## Ag$_{4}$Se$_{5}$Sn$_{2}$ (10$\bar{1}$1) surface (R$\bar{3}$m, rhombohedral), t$_{film}$ = 3.6 Å
HISS results
work function: 5.95 eV

## InGa3As2Sb2 (Cmm2), neutral As-on-Sb antisite, 32-atom cell
PBEsol results
calculated gap between filled and empty levels: 0.000 eV

## HfTi5Nb2N8 (I4/mmm), neutral N vacancy (next to 1 Hf, 2 Nb and 3 Ti), 32-atom cell
r²SCAN results
density of states within about 0.4 eV of the Fermi level: 0.440 states/eV per atom

## MoNb$_{2}$S$_{8}$V (P$\bar{6}$m2, hexagonal), Se$_{\mathrm{S}}$ defect (site 2 of 4), 1 of 24 replaced
r2SCAN+D3(BJ) results
density of states within about 0.4 eV of the Fermi level: 0.285 states/eV per atom
spin polarisation near the Fermi level: -35.22 %
net spin moment of the cell: 7.589 μB
largest spin moment on one atom: 1.008 μB

## ordered Ag$_{2}$Te$_{0.5}$Se$_{2.5}$ (110) surface (I4/m, tetragonal), t$_{film}$ = 12.3 Å
HSE06 results
density of states within about 0.2 eV of the Fermi level: 0.419 states/eV per atom

## CaTi2Ga4 (I4/mmm)
r2SCAN+SOC results
formation energy: -0.49 eV per atom

## FeHf$_{2}$Mn$_{3}$ (R$\bar{3}$m, rhombohedral)
HSE06 results
density of states within about 0.4 eV of the Fermi level: 0.484 states/eV per atom
spin polarisation near the Fermi level: -29.63 %
largest spin moment on one atom: 3.304 μB

## FeSSe (010) surface (P2$_{1}$/c, monoclinic), t$_{film}$ = 8.3 Å
HISS results
calculated smallest direct gap: 2.736 eV

## GaGeSbSe, In$_{\mathrm{Ge}}$ defect in a sheet, 1 of 9 replaced
PBEsol results
remark: doubtful
work function: 4.78 eV

## KSb$_{2}$Se$_{4}$ (P$\bar{1}$, triclinic), neutral V$_{\mathrm{Sb}}$ defect (3-fold site), 28-atom supercell
PBEsol results
calculated widest gap near the Fermi level: 0.778 eV
calculated gap between filled and empty levels: 0.000 eV

## Nb2Co5Ir (I4/mmm)
HSE06 results
volume: 12.2 Å³ per atom

## CuGa$_{2}$Ti$_{6}$ (P$\bar{6}$2m, hexagonal), neutral V$_{\mathrm{Ti}}$ defect (13-fold site), 27-atom supercell
HSE06 results
density of states within about 0.4 eV of the Fermi level: 0.664 states/eV per atom